Relaxed structures from a DFT study of these cases:
- the reaction Hf(NMe3)* + NMe3(g) → Hf(NMe3)2* at a top Hf atom (originally bonded to 6 F; already out on the surface, 6.3 Å from its lattice site) on fluorinated monoclinic HfO2(-111), with 18.3 F per nm²
- the reaction Hf(NMe3)2* + 4 F* → Hf vacancy + HfF4(NMe3)2(g) at a top Hf atom (originally bonded to 6 F; already out on the surface, 6.3 Å from its lattice site) on fluorinated monoclinic HfO2(-111), with 18.3 F per nm²
- the reaction Hf* + 4 F* → Hf vacancy + HfF4(g) at a top Hf atom (originally bonded to 6 F; already out on the surface, 6.3 Å from its lattice site) on fluorinated monoclinic HfO2(-111), with 18.3 F per nm²
- the reaction Hf* + 4 F* + 2 NMe3(g) → Hf vacancy + HfF4(NMe3)2(g) at a top Hf atom (originally bonded to 6 F; already out on the surface, 6.3 Å from its lattice site) on fluorinated monoclinic HfO2(-111), with 18.3 F per nm²
- a top Hf atom (originally bonded to 6 F; already out on the surface, 6.3 Å from its lattice site) carrying 1 NMe3 on fluorinated monoclinic HfO2(-111), with 18.3 F per nm²
- a top Hf atom (originally bonded to 6 F; already out on the surface, 6.3 Å from its lattice site) carrying 2 NMe3 on fluorinated monoclinic HfO2(-111), with 18.3 F per nm²

They can include metastable forms and reference structures, such as a clean host or a free molecule. Learned potentials proposed many of the starting structures, and made any amorphous part.

A slab (C6F48H18Hf36N2O48), relaxed in r2SCAN+rVV10 with the first 48 atoms held:
158
Lattice="11.8704 0 0 -4.9449 11.0328 0 0 0 30" pbc="T T F"
F 9.338 1.95 6.002
F 3.736 5.632 6
F -1.868 9.308 6
F 6.496 1.331 6.55
F 0.893 5.012 6.549
F 7.156 8.689 6.55
F 2.478 2.904 6.79
F 8.741 6.584 6.793
F 3.136 10.257 6.793
F -0.059 2.375 6.91
F 6.208 6.051 6.912
F 0.603 9.726 6.913
F 7.902 3.656 7.112
F 2.297 7.333 7.113
F -3.308 11.009 7.113
F 10.588 0.273 7.436
F 4.982 3.952 7.436
F -0.624 7.63 7.437
O 4.238 0.622 7.831
Hf 9.644 2.478 7.787
O -1.368 4.301 7.831
Hf 4.039 6.155 7.787
O 4.898 7.978 7.832
Hf -1.566 9.832 7.787
Hf 6.326 0.195 8.047
Hf 0.721 3.875 8.045
Hf 6.986 7.552 8.046
Hf 3.796 2.488 8.232
Hf -1.809 6.166 8.234
Hf 4.457 9.844 8.233
F 8.348 0.873 8.5
F 2.743 4.551 8.499
F -2.862 8.229 8.502
Hf 0.484 0.349 8.714
Hf 6.749 4.027 8.713
Hf 1.143 7.705 8.713
F 1.806 2.053 8.871
O 5.873 2.157 8.941
F 8.072 5.729 8.873
O 0.267 5.835 8.941
F 2.467 9.407 8.875
O 6.533 9.512 8.942
O -0.677 2.062 9.205
O 5.588 5.74 9.205
O -0.017 9.419 9.206
O 8.494 3.226 9.455
O 2.889 6.904 9.455
O -2.716 10.583 9.456
O 3.786 2.91 10.189
O -1.793 6.541 10.173
O 4.477 10.278 10.159
O 6.56 0.204 10.466
O 0.971 3.844 10.501
O 7.28 7.567 10.469
O 0.223 0.242 10.791
O 6.477 3.944 10.813
O 0.87 7.613 10.822
Hf 5.439 2 11.116
Hf -0.074 5.621 11.097
Hf 6.162 9.327 11.102
O 4.876 7.78 11.219
O 4.18 0.433 11.332
Hf -0.324 2.239 11.306
Hf 5.972 6.001 11.272
Hf 0.366 9.676 11.331
O 9.557 1.692 11.492
Hf 8.514 3.499 11.503
O -1.361 4.043 11.474
O 4.037 5.363 11.504
Hf 2.926 7.139 11.501
Hf -2.698 10.837 11.532
O -1.577 9.057 11.557
Hf 8.323 0.101 11.651
Hf -2.843 7.478 11.69
Hf 2.757 3.806 11.783
O 1.738 1.892 12.046
O 8.048 5.561 11.966
O 2.432 9.229 11.983
O 7.179 1.907 12.294
O 1.668 5.577 12.301
O -3.975 9.271 12.345
O -1.146 6.535 12.595
O 5.112 10.234 12.621
O 4.478 2.922 12.727
O -0.439 1.482 13.325
O 5.994 6.25 13.322
O 0.502 10.057 13.378
O 3.356 7.433 13.515
O 8.494 3.665 13.618
O -2.435 10.955 13.691
O 8.064 0.088 13.834
O -3.164 7.268 13.826
O 2.294 3.601 13.936
F 0.86 7.471 13.931
Hf 7.704 5.485 14.072
Hf 2.256 9.114 14.089
Hf 1.396 1.697 14.158
F 0.008 4.948 14.246
Hf 10.217 0.134 14.412
Hf 7.601 2.019 14.409
F 6.374 8.617 14.484
F 5.543 1.391 14.594
F 6.332 3.778 14.645
Hf -1.129 6.757 14.559
Hf -3.408 9.17 14.68
Hf 4.263 3.358 14.78
Hf 1.895 5.634 14.817
O 3.973 5.313 14.885
O -1.358 8.711 14.867
Hf 4.879 7.155 14.979
F -4.628 10.86 15.031
F 4.124 9.266 15.06
Hf -0.638 10.644 15.13
O 9.413 1.774 15.244
F 3.207 1.649 15.334
F 9.387 5.486 15.42
F 0.518 2.3 15.747
F 6.648 6.082 15.693
F 1.198 9.649 15.722
F 2.629 7.364 15.757
F 0.228 6.507 16.046
F -2.485 10.439 16.114
F 8.134 8.251 16.324
F 7.328 1.679 16.427
F 1.964 4.576 16.388
F 5.214 10.879 16.495
F 4.783 3.234 16.619
F 4.98 7.517 16.847
F 4.743 0.217 16.881
H 6.942 3.92 17.015
H 0.653 0.418 17.446
Hf 9.266 1.513 17.449
H 8.51 4.656 17.503
F 10.369 3.048 17.736
C 7.569 4.228 17.844
H 6.173 9.66 18.134
H 0.59 1.998 18.244
H 6.025 2.059 18.256
C 0.488 0.926 18.39
H 7.011 4.995 18.393
F 8.31 0.314 18.603
N 7.839 3.061 18.713
N 11.001 0.608 18.889
H 1.236 0.571 19.107
C 6.547 2.456 19.12
C 5.963 10.17 19.069
H 4.962 9.907 19.401
H 5.923 3.222 19.593
H 9.443 4.043 19.671
H 6.741 1.649 19.823
H 6.699 9.856 19.817
C 8.494 3.58 19.93
H -0.917 2.307 20.13
C 10.846 1.228 20.216
H 7.846 4.328 20.401
H 9.868 0.972 20.621
H 8.652 2.769 20.637
H -0.253 0.85 20.897

A slab (C6F48H18Hf36N2O48), relaxed in r2SCAN+rVV10 with the first 48 atoms held:
158
Lattice="11.8704 0 0 -4.9449 11.0328 0 0 0 30" pbc="T T F"
F 9.338 1.95 6.002
F 3.736 5.632 6
F -1.868 9.308 6
F 6.496 1.331 6.55
F 0.893 5.012 6.549
F 7.156 8.689 6.55
F 2.478 2.904 6.79
F 8.741 6.584 6.793
F 3.136 10.257 6.793
F -0.059 2.375 6.91
F 6.208 6.051 6.912
F 0.603 9.726 6.913
F 7.902 3.656 7.112
F 2.297 7.333 7.113
F -3.308 11.009 7.113
F 10.588 0.273 7.436
F 4.982 3.952 7.436
F -0.624 7.63 7.437
O 4.238 0.622 7.831
Hf 9.644 2.478 7.787
O -1.368 4.301 7.831
Hf 4.039 6.155 7.787
O 4.898 7.978 7.832
Hf -1.566 9.832 7.787
Hf 6.326 0.195 8.047
Hf 0.721 3.875 8.045
Hf 6.986 7.552 8.046
Hf 3.796 2.488 8.232
Hf -1.809 6.166 8.234
Hf 4.457 9.844 8.233
F 8.348 0.873 8.5
F 2.743 4.551 8.499
F -2.862 8.229 8.502
Hf 0.484 0.349 8.714
Hf 6.749 4.027 8.713
Hf 1.143 7.705 8.713
F 1.806 2.053 8.871
O 5.873 2.157 8.941
F 8.072 5.729 8.873
O 0.267 5.835 8.941
F 2.467 9.407 8.875
O 6.533 9.512 8.942
O -0.677 2.062 9.205
O 5.588 5.74 9.205
O -0.017 9.419 9.206
O 8.494 3.226 9.455
O 2.889 6.904 9.455
O -2.716 10.583 9.456
O 3.792 2.923 10.183
O -1.795 6.542 10.176
O 4.477 10.283 10.156
O 6.559 0.212 10.467
O 0.976 3.847 10.496
O 7.285 7.57 10.468
O 0.224 0.234 10.782
O 6.472 3.944 10.819
O 0.869 7.615 10.82
Hf 5.444 2 11.115
Hf -0.074 5.622 11.096
Hf 6.163 9.319 11.086
O 4.873 7.776 11.187
O 4.174 0.429 11.31
Hf -0.329 2.23 11.3
Hf 5.976 6.003 11.287
Hf 0.36 9.678 11.325
O 9.559 1.693 11.492
Hf 8.514 3.508 11.512
O -1.351 4.041 11.469
O 4.047 5.365 11.546
Hf 2.929 7.15 11.505
Hf -2.7 10.837 11.526
O -1.582 9.057 11.569
Hf 8.316 0.115 11.653
Hf -2.851 7.471 11.699
Hf 2.745 3.807 11.767
O 1.741 1.894 12.038
O 8.041 5.564 11.976
O 2.414 9.24 11.977
O 7.177 1.919 12.317
O 1.671 5.587 12.303
O -3.983 9.274 12.358
O -1.144 6.538 12.597
O 5.091 10.197 12.603
O 4.422 2.861 12.71
O -0.396 1.37 13.282
O 6.041 6.347 13.334
O 0.501 10.089 13.381
O 3.392 7.501 13.511
O 8.545 3.682 13.587
O -2.437 10.96 13.7
O 8.085 0.094 13.822
O -3.166 7.272 13.835
O 2.278 3.6 13.927
F 0.88 7.475 13.94
Hf 1.389 1.693 14.144
Hf 7.722 5.461 14.113
Hf 2.263 9.155 14.087
F -0.001 4.946 14.246
F 6.259 3.803 14.317
Hf 10.234 0.027 14.391
Hf 7.63 2.057 14.449
F 6.328 8.723 14.506
Hf -1.121 6.77 14.555
F 5.585 1.41 14.655
Hf 4.266 3.353 14.725
Hf -3.411 9.179 14.668
O 3.967 5.308 14.833
Hf 1.885 5.612 14.825
O -1.362 8.722 14.86
Hf 4.879 7.143 14.967
O 9.573 1.792 15.067
F 4.093 9.295 15.142
Hf -0.638 10.643 15.122
F -4.625 10.884 15.113
F 3.211 1.662 15.348
F -2.468 5.529 15.442
F 0.471 2.359 15.703
F 6.598 5.979 15.712
F 1.151 9.58 15.721
F 2.667 7.306 15.772
F 0.24 6.496 16.05
F 7.976 3.289 16.14
F -2.481 10.434 16.122
F 8.101 8.25 16.304
F 7.575 0.944 16.353
F 1.994 4.547 16.397
F 4.954 3.248 16.526
F 5.103 11.026 16.595
F 5.032 7.552 16.832
F 4.729 0.179 16.9
Hf 9.315 1.867 17.118
H -4.737 10.997 17.387
F 10.297 3.421 17.58
H 0.723 1.63 17.736
H 6.607 4 17.723
H 5.966 1.743 17.87
C 0.356 0.701 18.163
H 8.107 4.587 18.476
C 7.241 3.939 18.597
H 5.39 9.98 18.64
C 6.499 1.65 18.806
N 7.695 2.531 18.81
H 1.095 0.308 18.868
H 6.801 0.609 18.938
N 10.95 0.955 18.891
C 5.557 10.69 19.447
H 6.666 4.25 19.475
H 5.838 1.941 19.629
H -0.368 2.859 19.612
C -0.534 1.856 20.002
H 4.635 10.818 20.016
H 6.323 10.285 20.118
C 8.264 2.501 20.166
H 9.097 3.196 20.226
H 8.587 1.493 20.418
H 0.392 1.491 20.458
H 10.575 1.875 20.773
H 7.499 2.803 20.889

A slab (C6F48H18Hf36N2O48), relaxed in r2SCAN+rVV10 with the first 48 atoms held:
158
Lattice="11.8704 0 0 -4.9449 11.0328 0 0 0 30" pbc="T T F"
F 9.338 1.95 6.002
F 3.736 5.632 6
F -1.868 9.308 6
F 6.496 1.331 6.55
F 0.893 5.012 6.549
F 7.156 8.689 6.55
F 2.478 2.904 6.79
F 8.741 6.584 6.793
F 3.136 10.257 6.793
F -0.059 2.375 6.91
F 6.208 6.051 6.912
F 0.603 9.726 6.913
F 7.902 3.656 7.112
F 2.297 7.333 7.113
F -3.308 11.009 7.113
F 10.588 0.273 7.436
F 4.982 3.952 7.436
F -0.624 7.63 7.437
O 4.238 0.622 7.831
Hf 9.644 2.478 7.787
O -1.368 4.301 7.831
Hf 4.039 6.155 7.787
O 4.898 7.978 7.832
Hf -1.566 9.832 7.787
Hf 6.326 0.195 8.047
Hf 0.721 3.875 8.045
Hf 6.986 7.552 8.046
Hf 3.796 2.488 8.232
Hf -1.809 6.166 8.234
Hf 4.457 9.844 8.233
F 8.348 0.873 8.5
F 2.743 4.551 8.499
F -2.862 8.229 8.502
Hf 0.484 0.349 8.714
Hf 6.749 4.027 8.713
Hf 1.143 7.705 8.713
F 1.806 2.053 8.871
O 5.873 2.157 8.941
F 8.072 5.729 8.873
O 0.267 5.835 8.941
F 2.467 9.407 8.875
O 6.533 9.512 8.942
O -0.677 2.062 9.205
O 5.588 5.74 9.205
O -0.017 9.419 9.206
O 8.494 3.226 9.455
O 2.889 6.904 9.455
O -2.716 10.583 9.456
O 3.793 2.932 10.18
O -1.792 6.537 10.175
O 4.479 10.283 10.162
O 6.569 0.218 10.471
O 0.99 3.848 10.514
O 7.287 7.569 10.474
O 0.224 0.237 10.793
O 6.463 3.946 10.812
O 0.874 7.612 10.819
Hf 5.45 1.997 11.114
Hf -0.065 5.626 11.1
Hf 6.157 9.325 11.1
O 4.872 7.777 11.172
O 4.176 0.417 11.256
Hf -0.339 2.239 11.317
Hf 5.982 6.006 11.304
Hf 0.364 9.679 11.309
O -1.353 4.052 11.432
O 9.565 1.7 11.473
Hf 8.512 3.519 11.492
Hf 2.938 7.154 11.51
Hf -2.687 10.822 11.506
O 4.054 5.36 11.576
O -1.579 9.044 11.565
Hf 8.328 0.13 11.663
Hf -2.855 7.453 11.696
Hf 2.749 3.799 11.769
O 1.721 1.875 12.049
O 8.026 5.545 11.991
O 2.411 9.248 11.961
O 7.202 1.947 12.298
O 1.683 5.59 12.33
O -3.974 9.267 12.365
O -1.137 6.533 12.596
O 5.119 10.231 12.628
O 4.36 2.775 12.696
O 6.071 6.423 13.338
O -0.457 1.537 13.363
O 0.508 10.125 13.362
O 3.445 7.583 13.499
O 8.664 3.693 13.584
O -2.381 10.982 13.648
O 8.082 0.108 13.824
O -3.17 7.249 13.814
F 0.896 7.487 13.929
O 2.256 3.574 13.957
F 6.196 3.881 13.985
Hf 1.4 1.665 14.103
Hf 2.27 9.182 14.063
F -0.021 4.938 14.243
Hf 7.702 5.434 14.164
Hf 7.729 2.156 14.435
Hf 10.208 0 14.478
Hf -1.13 6.761 14.555
F 6.283 8.756 14.551
Hf -3.399 9.146 14.616
F 5.703 1.467 14.721
Hf 4.306 3.371 14.704
O 3.936 5.317 14.783
Hf 1.863 5.599 14.822
O -1.348 8.726 14.822
F -4.549 10.861 14.856
Hf 4.873 7.149 14.975
Hf -0.637 10.656 15.071
F 4.051 9.374 15.237
F 3.253 1.655 15.292
O 9.429 1.615 15.361
F 9.337 5.618 15.479
F 6.522 5.953 15.714
F 2.67 7.292 15.75
F 1.162 9.616 15.705
F 0.45 2.029 15.911
F 7.559 3.438 15.924
F 0.244 6.509 16.036
F -2.496 10.437 16.056
F 8.111 8.228 16.255
F 1.928 4.516 16.389
F 4.903 3.298 16.517
F -1.281 3.744 16.546
F 5.691 10.976 16.621
H 7.076 1.041 16.699
F 5.011 7.585 16.832
F 4.701 0.197 16.862
H 3.226 10.644 16.864
H 2.212 1.324 17.308
Hf 10.586 1.994 17.253
C 7.615 0.385 17.381
H -4.074 10.382 17.651
H 1.895 10.948 17.991
H 1.797 2.854 18.112
H 7.372 2.953 18.072
N 8.52 1.182 18.225
C 1.904 1.777 18.238
N 0.618 1.182 18.692
C -4.186 10.739 18.666
C 7.702 2.262 18.844
F 10.393 2.879 18.947
H 4.583 10.468 18.854
H 2.679 1.573 18.983
H 6.805 10.275 19.109
H -3.301 10.445 19.241
C 8.988 0.273 19.296
H 6.822 1.811 19.316
H 8.295 2.789 19.583
H 3.183 10.912 19.848
H 9.621 0.825 19.985
C 0.478 1.583 20.112
H 0.458 2.665 20.192
H -0.436 1.182 20.539
H 1.331 1.187 20.673

A slab (C6F48H18Hf36N2O48), relaxed in r2SCAN+rVV10 with the first 48 atoms held:
158
Lattice="11.8704 0 0 -4.9449 11.0328 0 0 0 30" pbc="T T F"
F 9.338 1.95 6.002
F 3.736 5.632 6
F -1.868 9.308 6
F 6.496 1.331 6.55
F 0.893 5.012 6.549
F 7.156 8.689 6.55
F 2.478 2.904 6.79
F 8.741 6.584 6.793
F 3.136 10.257 6.793
F -0.059 2.375 6.91
F 6.208 6.051 6.912
F 0.603 9.726 6.913
F 7.902 3.656 7.112
F 2.297 7.333 7.113
F -3.308 11.009 7.113
F 10.588 0.273 7.436
F 4.982 3.952 7.436
F -0.624 7.63 7.437
O 4.238 0.622 7.831
Hf 9.644 2.478 7.787
O -1.368 4.301 7.831
Hf 4.039 6.155 7.787
O 4.898 7.978 7.832
Hf -1.566 9.832 7.787
Hf 6.326 0.195 8.047
Hf 0.721 3.875 8.045
Hf 6.986 7.552 8.046
Hf 3.796 2.488 8.232
Hf -1.809 6.166 8.234
Hf 4.457 9.844 8.233
F 8.348 0.873 8.5
F 2.743 4.551 8.499
F -2.862 8.229 8.502
Hf 0.484 0.349 8.714
Hf 6.749 4.027 8.713
Hf 1.143 7.705 8.713
F 1.806 2.053 8.871
O 5.873 2.157 8.941
F 8.072 5.729 8.873
O 0.267 5.835 8.941
F 2.467 9.407 8.875
O 6.533 9.512 8.942
O -0.677 2.062 9.205
O 5.588 5.74 9.205
O -0.017 9.419 9.206
O 8.494 3.226 9.455
O 2.889 6.904 9.455
O -2.716 10.583 9.456
O 3.791 2.926 10.181
O -1.791 6.537 10.174
O 4.479 10.284 10.165
O 6.571 0.216 10.472
O 0.989 3.849 10.514
O 7.285 7.572 10.475
O 0.222 0.237 10.793
O 6.462 3.945 10.812
O 0.875 7.611 10.819
Hf 5.449 1.995 11.116
Hf -0.067 5.624 11.098
Hf 6.157 9.328 11.104
O 4.87 7.78 11.174
O 4.176 0.418 11.258
Hf -0.339 2.238 11.315
Hf 5.979 6.007 11.298
Hf 0.365 9.679 11.309
O -1.354 4.05 11.437
O 9.565 1.699 11.477
Hf 8.51 3.516 11.495
Hf 2.939 7.155 11.503
Hf -2.689 10.829 11.512
O 4.051 5.359 11.565
O -1.577 9.048 11.565
Hf 8.328 0.129 11.669
Hf -2.851 7.458 11.692
Hf 2.752 3.793 11.77
O 8.028 5.544 11.98
O 2.42 9.245 11.963
O 1.71 1.878 12.055
O 7.199 1.944 12.297
O 1.685 5.589 12.335
O -3.97 9.275 12.365
O -1.139 6.528 12.592
O 5.121 10.232 12.638
O 4.367 2.781 12.7
O 6.067 6.425 13.327
O -0.464 1.52 13.367
O 0.52 10.132 13.356
O 3.423 7.551 13.502
O 8.644 3.691 13.594
O -2.38 10.999 13.658
O 8.083 0.107 13.832
O -3.172 7.248 13.799
O 2.259 3.578 13.941
F 0.893 7.496 13.902
F 6.199 3.871 14.033
Hf 1.39 1.68 14.125
Hf 7.699 5.445 14.142
Hf 2.277 9.18 14.063
F -0.01 4.94 14.236
Hf 7.706 2.146 14.439
Hf 10.23 0.019 14.484
Hf -1.13 6.75 14.553
F 6.307 8.745 14.551
Hf -3.394 9.139 14.62
F 5.674 1.462 14.718
Hf 4.289 3.369 14.72
O 3.954 5.32 14.764
Hf 1.887 5.641 14.75
O -1.338 8.715 14.776
F -4.535 10.863 14.895
Hf 4.882 7.15 14.976
Hf -0.638 10.651 15.06
F 4.085 9.356 15.207
F 3.214 1.667 15.338
O 9.419 1.619 15.36
F 9.327 5.608 15.465
F 6.529 5.946 15.704
F 2.678 7.311 15.745
F 1.142 9.579 15.692
F 0.412 2.076 15.899
F 7.545 3.331 15.992
F 0.262 6.524 16.012
F -2.461 10.376 16.057
F 8.138 8.185 16.243
F 1.973 4.555 16.326
F 4.885 3.315 16.532
H 7.129 0.742 16.567
F -1.284 3.792 16.594
F 5.712 11.025 16.663
F 4.711 0.198 16.847
F 5.017 7.574 16.835
H 3.339 10.435 16.916
C 7.634 0.16 17.338
H 1.936 1.098 17.32
Hf 10.451 2.038 17.274
H 1.363 3.339 17.87
H 1.889 10.708 17.9
H 7.022 2.646 17.99
H -3.934 10.757 17.958
C 1.475 0.678 18.201
N 8.404 1.055 18.208
N 0.462 1.618 18.721
C 7.444 2.036 18.784
H 2.258 0.522 18.949
C 1.095 2.958 18.851
H 4.685 10.516 18.921
F 10.056 2.907 18.953
C 8.913 0.209 19.311
H 6.635 1.487 19.275
H 0.398 3.641 19.331
H 7.957 2.669 19.499
H 2.003 2.869 19.457
H 3.137 10.69 19.763
H 11.603 0.136 20.037
H 9.37 0.839 20.066
C 0.11 1.156 20.081
H -0.629 1.82 20.518
H 1.014 1.162 20.699

A slab (C6F48H18Hf36N2O48), relaxed in r2SCAN+rVV10 with the first 48 atoms held:
158
Lattice="11.8704 0 0 -4.9449 11.0328 0 0 0 30" pbc="T T F"
F 9.338 1.95 6.002
F 3.736 5.632 6
F -1.868 9.308 6
F 6.496 1.331 6.55
F 0.893 5.012 6.549
F 7.156 8.689 6.55
F 2.478 2.904 6.79
F 8.741 6.584 6.793
F 3.136 10.257 6.793
F -0.059 2.375 6.91
F 6.208 6.051 6.912
F 0.603 9.726 6.913
F 7.902 3.656 7.112
F 2.297 7.333 7.113
F -3.308 11.009 7.113
F 10.588 0.273 7.436
F 4.982 3.952 7.436
F -0.624 7.63 7.437
O 4.238 0.622 7.831
Hf 9.644 2.478 7.787
O -1.368 4.301 7.831
Hf 4.039 6.155 7.787
O 4.898 7.978 7.832
Hf -1.566 9.832 7.787
Hf 6.326 0.195 8.047
Hf 0.721 3.875 8.045
Hf 6.986 7.552 8.046
Hf 3.796 2.488 8.232
Hf -1.809 6.166 8.234
Hf 4.457 9.844 8.233
F 8.348 0.873 8.5
F 2.743 4.551 8.499
F -2.862 8.229 8.502
Hf 0.484 0.349 8.714
Hf 6.749 4.027 8.713
Hf 1.143 7.705 8.713
F 1.806 2.053 8.871
O 5.873 2.157 8.941
F 8.072 5.729 8.873
O 0.267 5.835 8.941
F 2.467 9.407 8.875
O 6.533 9.512 8.942
O -0.677 2.062 9.205
O 5.588 5.74 9.205
O -0.017 9.419 9.206
O 8.494 3.226 9.455
O 2.889 6.904 9.455
O -2.716 10.583 9.456
O 3.791 2.911 10.183
O -1.796 6.57 10.183
O 4.486 10.299 10.159
O 6.593 0.198 10.472
O 1.009 3.873 10.524
O 7.269 7.557 10.49
O 0.207 0.255 10.806
O 6.482 3.95 10.812
O 0.878 7.612 10.823
Hf 5.469 1.997 11.105
Hf -0.098 5.659 11.137
Hf 6.162 9.315 11.079
O 4.853 7.779 11.21
O 4.202 0.418 11.259
Hf -0.26 2.308 11.261
O -1.378 4.085 11.303
Hf 5.968 5.995 11.286
Hf 0.358 9.676 11.293
Hf 8.546 3.504 11.517
O 4.022 5.359 11.547
Hf 2.924 7.133 11.494
O -1.58 9.045 11.537
Hf -2.681 10.859 11.506
O 9.665 1.69 11.618
Hf 8.354 0.127 11.683
Hf -2.827 7.459 11.747
Hf 2.772 3.762 11.819
O 8.012 5.543 12.015
O 2.423 9.232 11.984
O 1.743 1.836 12.052
O 7.234 1.912 12.268
O -3.966 9.263 12.319
O 1.643 5.592 12.368
O 5.068 10.152 12.62
O 4.472 2.831 12.685
O -1.148 6.549 12.672
F -0.202 2.615 13.336
O 5.961 6.348 13.334
O 0.428 9.964 13.366
O 8.724 3.665 13.61
O 3.282 7.419 13.574
O -2.292 10.934 13.596
O 8.046 0.041 13.88
O 2.38 3.623 13.949
O -3.249 7.335 13.898
O 0.165 0.07 14.146
Hf 7.648 5.381 14.101
Hf 2.166 9.158 14.056
Hf 1.439 1.668 14.278
F 0.824 7.46 14.304
Hf 7.694 2.115 14.43
O 6.436 3.765 14.478
F -0.033 5.137 14.547
F 6.209 8.713 14.453
Hf -3.539 9.379 14.468
Hf 5.199 10.721 14.534
F 5.665 1.293 14.625
Hf 1.985 5.583 14.693
Hf -1.27 6.84 14.728
Hf 4.502 3.33 14.766
F 9.749 1.608 14.89
O 4.06 5.255 14.915
Hf 4.839 7.068 14.965
O -1.56 8.841 14.983
Hf -0.694 10.667 15.073
F 3.336 1.639 15.22
F 3.939 9.196 15.271
F 9.229 5.496 15.483
F 6.609 6.155 15.728
F 1.203 9.755 15.725
F 0.654 2.235 15.897
F 2.811 7.129 15.917
F -2.921 10.788 15.888
F 7.652 1.984 16.335
F 1.776 4.768 16.379
F 7.758 8.62 16.382
F -0.508 6.851 16.503
F 5.85 10.373 16.466
F 4.807 3.142 16.639
F 5.232 7.816 16.85
F -0.529 10.988 16.942
H 3.59 10.931 17.34
H -1.988 8.882 17.451
H 8.801 6.746 17.667
H 3.084 8.687 17.763
Hf 6.51 9.031 18.047
H 9.699 0.803 18.336
C 8.892 0.073 18.351
C -2.163 9.141 18.488
H -2.368 10.205 18.57
C -3.078 6.923 18.741
C 3.331 8.834 18.81
H 8.049 0.464 18.93
N 4.42 9.832 18.94
F 7.07 10.665 18.861
N -3.31 8.362 19.008
H -2.106 6.62 19.141
H -1.261 8.894 19.056
H 8.001 6.336 19.2
H 3.651 7.887 19.237
F 6.023 7.682 19.328
H 2.44 9.197 19.334
C 4.659 10.065 20.384
C -3.375 8.573 20.471
H 5.411 10.841 20.506
H -3.519 9.633 20.672
H 7.672 7.998 20.889
H -2.435 8.246 20.928
H 4.996 9.142 20.85
H 3.726 10.387 20.859
